{"compound": "K3AsO3S", "space_group": "#161", "method": "DFT-HSE06", "calculated minimum vertical gap between the valence and conduction bands [eV]": 4.76, "bandgap calculated with spin–orbit coupling (SOC) [eV]": 4.74}